Within optB88-vdW, Te incorporated on the Se sublattice (site 1 of 4) in Se8TaTiZr2 in C2/m (1 in 16) is found to have a density of states within about 0.4 eV of the Fermi energy of 0.394 states/eV per atom. Au incorporated on the Ag sublattice in AgCoRu6 in P4/mmm (1 in 4) was studied in r²SCAN, where its unit-cell parameter a equals 3.775 Å, its c-axis lattice parameter equals 7.581 Å, its ⟨d_NN⟩ (dopant site, 12-fold coordination) equals 2.723 Å and its ΔV/V (per-atom volumes) equals 0.080 %. Within r2SCAN+D3(BJ), SSeW in C2/m is found to have a mean atomic volume of 19.3 Å3/atom. The (10-11) surface of Ba2Pt2Al in R-3m (15.0 Å film) was studied in PBEsol (remark: doubtful: the cells may differ in a second way, such as a distortion that only some of them made, so their differences needn't come from the stated change), where its surface energy σ equals 0.84 J m⁻². Within HSE06, a neutral C interstitial in Hf2Sb3Sn in P-4m2 (24-atom cell, from the pure elements) (remark: doubtful: it includes the strain energy of another functional's geometry) is found to have a formation energy E_f of 1.60 eV. A neutral In vacancy (site 1 of 3) in Ba2Zn3In4Sn in P-4m2 (30-atom cell) was studied in r²SCAN, where its density of states within about 0.4 eV of the Fermi energy equals 0.368 states/eV per atom. Within SevenNet-l3i5 (machine-learned potential), a neutral H interstitial in CsF6GaSn in P1 (27-atom cell, from the pure elements) is found to have a formation energy E_f of 1.16 eV. Within HSE06, a (110) film of Co2MgNb (about 11 Å thick, with In for the outermost Mg) is found to have a total magnetic moment per atom of 0.48 μB/atom. Within r2SCAN0, Al incorporated on the Ti sublattice in O7Ti2V2 in C2/m (1 in 6) is found to have a computed widest gap in the density of states around E_F of 1.917 eV, a total magnetic moment per cell of 11 Bohr magnetons and a maximum local spin moment of 1.655 Bohr magnetons. Ca2CoRuSn4 in Pm was studied in r²SCAN, where its mean atomic volume equals 21.7 Å3/atom. Within HSE06, Br6Cs2Mn in Fm-3m is found to have an average electron effective mass of 0.69 m₀. Within HSE12, a neutral Ag interstitial in PdAg15 in P-6m2 (32-atom cell) is found to have a density of states within about 0.4 eV of the Fermi energy of 0.215 states/eV per atom.